Calculated properties

rock-salt LaSb in Fm-3m
functional: r²SCAN, intrinsic part, bands filled at 300 K
unconventional spin Hall conductivity (r²SCAN, spin polarisation along the spin flow): 0 ħ/e S/cm
intrinsic spin Hall conductivity calculated with r²SCAN: 8 ħ/e S/cm